Cs2CuMnSe2S2 (space group Fdd2, #43) by r²SCAN → shear modulus G 8 GPa, Young's modulus E 20 GPa
Ga2Al2Ge4TeSe3 (space group R3m), (0001) surface, against: TiO2 by HSE06, as a correction to r2SCAN (remark: from the mean of two unlike faces) → HSE06-calculated ionization energy (IE) 4.87 eV, HSE06 electron affinity 3.73 eV
Sc6Ge7Br14Cl18 (space group P1, #1) by HSE06 → calculated Eg (direct) 3.33 eV, calculated SOC-corrected band gap 3.28 eV
LiCuZnSiS4 (space group I-4, #82) by HSE06 → calculated energy band gap 3.6 eV
ordered Mg0.75Zn0.25S (space group Pmn21, #31), point defect Li_{Zn} by the study of a defect (r2SCAN, along one configuration coordinate) → defect emission linewidth (FWHM) at T = 300 K 0.49 eV, Huang–Rhys parameter S of the defect center 21.4
Ba2BiO4 (space group I4/mmm, #139), point defect V_{O}× by r²SCAN → net moment change per monovacancy (ΔM_vac) 0.00 Bohr magnetons
Nb5MoC6 (space group Pmma) by r²SCAN → shear modulus G 173 GPa, Young's modulus E 438 GPa
Y12RuGe8Si3 (space group Amm2, #38) by HSE06 → calculated energy band gap 0.0 eV